Calculated properties

orthorhombic barium copper oxide (BaCu2O3) (No. 65) was studied in MACE-MPA-0 (machine-learned potential), where its volume per atom equals 16 Å³ per atom.